DFT results

compound & space group & case & method & remark & result \\
\hline
α-lithium iridate(010) surface & C2/m & slab thickness = 4.2 Å & r2SCAN+rVV10 & - & γ$_{surf}$ 3.0 J/m^2 \\
ordered GaP$_{0.5}$Sb$_{0.5}$ & Pmn2$_{1}$ & - & DFT-PBEsol & - & Hill shear modulus 38.16 GPa; E$_{VRH}$ 95.55 GPa; VRH Poisson's ratio 0.252; empirical-model Hv 5.761 GPa; isotropic aggregate V$_{P}$ 4.767 km/s; speed of sound (shear waves, polycrystal) 2.744 km/s \\
ordered Zn$_{0.75}$Cd$_{0.25}$Se & Amm2 & - & B1WC & - & median optical transition energy 6.085 eV \\
TiMo$_{3}$Te$_{8}$ & Cm & - & HLE17 & - & density of states N(E) averaged over approximately E$_{F}$ ± 0.4 eV 0.498 states/eV per atom \\
Rh$_{2}$In$_{3}$ & - & (0001) slab, ca. 11 Å thick & DFT-HSE06 & doubtful & work function 4.3 eV \\
InNiF$_{6}$(10$\bar{1}$0) surface & R$\bar{3}$ & slab thickness = 5.8 Å & DFT (LDA) & - & maximum local spin moment 1.925 μB \\
HfWN2 & P-6 & - & BEEF-vdW & - & density of states N(E) averaged over approximately E$_{F}$ ± 0.4 eV 0.175 states/eV per atom \\
double perovskite MgLa$_{2}$GeO$_{6}$ & - & point defect Nb$_{\mathrm{Ge}}$, sublattice concentration 1/4 & r2SCAN+rVV10 & - & calculated max. energy gap near E$_{F}$ 3.312 eV; calculated HOMO-LUMO energy gap ΔE$_{HL}$ 0.899 eV \\
Sc$_{3}$Mo$_{4}$(100) surface & I4/mmm & slab thickness = 7.9 Å & BEEF-vdW & doubtful: it includes the strain energy of another functional's geometry & γ$_{surf}$ 2.2 J/m^2 \\
RhAuSn$_{2}$ & P$\bar{3}$m1 & point defect Ru$_{\mathrm{Rh}}$, sublattice concentration 1/9 & DFT-r2SCAN & - & length of lattice vector a 4.156 Å; lattice constant c 5.523 Å; mean dopant–neighbour distance over the 8 closest atoms 2.702 Å; ΔV/V (per-atom volumes) -0.022 % \\
VMnFeGa(110) surface & F$\bar{4}$3m & slab thickness = 4.0 Å & DFT-PBEsol & doubtful & γ$_{surf}$ 2.4 J/m^2 \\
ScInN2 & P1 & - & SOGGA & - & calculated max. energy gap near E$_{F}$ 1.703 eV; calculated HOMO-LUMO energy gap ΔE$_{HL}$ 1.703 eV \\